Simulation summary

| compound | space group | case | functional | volume [Å³ per atom] |
|---|---|---|---|---|
| TiVO4 | P-42_1m, No. 113 | 2/2 superlattice | PET-OMat-S (machine-learned potential) | 10.5 |